{"formula": "amorphous InGaZnO4 (cooled at 3 K/ps)", "case": "O atom (of a hydroxyl; neighbours Ga at 1.96 Å (which has 5 O), In at 2.40 Å (6 O), In at 2.53 Å (4 O), In at 2.57 Å (6 O); H at 1.026 Å; 1.03 Å from the defect) at interstitial H (charge -1; as a hydroxyl; nearest metals In at 2.3 Å, Ga at 2.5 Å, In at 2.5 Å, Ga at 2.8 Å and Zn at 3.0 Å)", "xc": "HSE06 on r2SCAN geometries", "remark": "such values missed their lab check; a learned potential made the glass; metals trap two of the electrons, and in HSE06 such forms are almost never as stable as charge +1", "¹⁷O quadrupole coupling constant (C_Q) [MHz]": -3.66, "EFG asymmetry parameter η": 0.53}